compound  symmetry  case  theory  remark  result
tetragonal Zr2Ge2PCl  P4mm, #99  Cl_Ge^{0}, 24-atom host supercell  PBE  -  D(E) averaged from about 0.4 eV below to about 0.4 eV above EF 0.367 states/eV per atom
orthorhombic platinum monosilicide  -  H_i^{0}, 32-atom host supercell  PBEsol  -  D(E) averaged from about 0.4 eV below to about 0.4 eV above EF 0.266 states/eV per atom
hexagonal Ni3InBi  P-6m2, #187  -  LDA  -  D(E) averaged from about 0.4 eV below to about 0.4 eV above EF 0.716 states/eV per atom
Au3AlGa2Te6  Cm  -  PBEsol  -  D(E) averaged from about 0.4 eV below to about 0.4 eV above EF 0.275 states/eV per atom; mixing enthalpy with respect to R3m AuGaTe2 and R3m AuAlTe2 -1.270 meV per atom
MoReS4  -  sheet  LDA  -  D(E) averaged from about 0.4 eV below to about 0.4 eV above EF 0.410 states/eV per atom
orthorhombic IrPtGe2  Pmn21, #31  -  r2SCAN  -  D(E) averaged from about 0.4 eV below to about 0.4 eV above EF 0.162 states/eV per atom
fcc scandium  -  -  PBEsol  -  D(E) averaged from about 0.4 eV below to about 0.4 eV above EF 1.788 states/eV per atom
PtGa4  Ccce  -  LDA  doubtful  D(E) averaged from about 0.4 eV below to about 0.4 eV above EF 0.372 states/eV per atom
4H-niobium(IV) selenide  P-6m2, #187  V_Se^{0} (site 3 of 4), 36-atom host supercell  PBE+D3(BJ)  doubtful  D(E) averaged from about 0.4 eV below to about 0.4 eV above EF 0.686 states/eV per atom
Hf2Ta3NbC6  P2/m  -  r2SCAN  -  D(E) averaged from about 0.4 eV below to about 0.4 eV above EF 0.282 states/eV per atom
2H-tantalum disulphide  -  V_Ta^{0}, 24-atom host supercell  PBEsol  doubtful  D(E) averaged from about 0.4 eV below to about 0.4 eV above EF 0.584 states/eV per atom
HfZrNbTe6  -  I_Te (next to 1 Hf and 2 Zr) in a sheet, site fraction 1/18  PBEsol  doubtful  D(E) averaged from about 0.4 eV below to about 0.4 eV above EF 0.508 states/eV per atom
iseite (Mn2Mo3O8)  -  Cu_Mn (3-fold site), site fraction 1/4  PBE  not the ground state; doubtful: this method may have relaxed the cell to another structure than the given one  D(E) averaged from about 0.4 eV below to about 0.4 eV above EF 0.275 states/eV per atom; near-EF spin polarization 42.70 %; net magnetic moment of the simulation cell (spin only) 14 μ_B; max. atomic spin moment ms 4.270 μ_B
hexagonal Laves phase zirconium dialuminide  -  -  optB88-vdW  -  D(E) averaged from about 0.4 eV below to about 0.4 eV above EF 0.380 states/eV per atom
hexagonal ZrMoSe4  P-6m2, #187  -  LDA  doubtful  D(E) averaged from about 0.4 eV below to about 0.4 eV above EF 0.246 states/eV per atom
In3Sn  Cmmm  Zn substituting for In (next to 10 In and 2 Sn), 1 in 24  r2SCAN  doubtful  D(E) averaged from about 0.4 eV below to about 0.4 eV above EF 0.416 states/eV per atom